formula	symmetry	method	mixing energy relative to MgZnAl4O8 and MgZnSc4O8 in the F-43m structure [meV per atom]
MgZnSc2Al2O8	Imm2	PBEsol	48.16